When YMnGeO<sub>5</sub> (P-1) is calculated with r2SCAN+U, the nearest-neighbour bond length d(Ge–O) is 1.74 Å, the nearest-neighbour bond length d(Mn–O) is 1.86 Å and the nearest-neighbour bond length d(Y–O) is 2.21 Å.

When yttrium rhodium tin silicide (Y<sub>2</sub>RhSnSi) (C2/m) is calculated with r2SCAN meta-GGA, the electronic DOS at the Fermi energy is 0.52 per eV per atom.